Calculated properties

compound, symmetry, system, experimental value, method, result
MoReS4, -, nanosheet, -, GGA-PBE, work function φ 4.5 eV
cubic Ti3Mn, Pm-3m, -, -, LDA, computed bandgap energy 0.0 eV
alpha-tin(II) selenide, Pnma, -, "shear modulus = 16 GPa (α), Young's modulus = 26.4 GPa (ultrasonic pulse echo), Poisson's ratio = 0.22 (α)", LDA, shear modulus (VRH average) 22.43 GPa; Young's modulus (Voigt–Reuss–Hill average) 56.23 GPa; Voigt-Reuss-Hill Poisson ratio ν_VRH 0.253
orthorhombic MnCoPtNi, Pmmm, "under biaxial strain of +4.5% in the (001) plane, other dimensions fixed", -, r²SCAN, net spin moment 1.8 μB/atom
Y2NiTiO6, P21/c, -, -, PBE+U, cell volume per atom 11 Å³ per atom
tetragonal Li5MoNAs2, P4/mmm, -, -, MACE-MPA-0 (machine-learned potential), C44 36.02 GPa; Voigt-Reuss-Hill Poisson ratio ν_VRH 0.254; longitudinal sound speed in the polycrystalline material 5.299 km s⁻¹; polycrystalline transverse sound velocity 3.045 km s⁻¹; θ_D from the mean sound velocity 418.7 K
ScTaO4, P-4m2, at 4.5 GPa, -, GW (G0W0@PBE), computed bandgap energy 4.0 eV
monoclinic Zn2Al3InSe8, C2, -, -, mBJ, computed min. direct gap 2.688 eV
Hg4As2S, P4/mmm, -, -, PET-OMat-S (machine-learned potential), C11 71.43 GPa; C12 27.56 GPa; C13 27.25 GPa; C33 100.8 GPa; C44 7.66 GPa
trigonal W2MoReSe8, P3m1, -, -, PBE+D3(BJ), cell length a 3.273 angstrom; c 25.37 angstrom; mass density 9.042 g cm⁻³; average nearest-neighbor distance ⟨d_NN⟩ 2.528 angstrom; smallest first-neighbour distance of selenium 2.519 angstrom; largest Se–ligand distance in the first coordination shell 2.534 angstrom
orthorhombic NbCoCu, Imma, +1.2% uniaxial strain parallel to [001], -, GGA-PBEsol, "DOS within ~0.2 eV of E_F 1.290 states/eV per atom; spin polarisation near the Fermi level 3.29 %; largest on-site spin moment 0.124 μ_B; elastic strain energy 1.059 meV per atom; uniaxial stress (+ tensile, − compressive) 2.233 GPa"
GaAl3O6, R3, "+1.5% biaxial strain in the (0001) plane, other dimensions held", -, LDA, elastic strain energy 7.530 meV per atom; avg. in-plane stress (+ = tension) 9.067 GPa